Simulation summary

* SrPt2Si2 (I4/mmm): r2SCAN E_form -0.91 eV/atom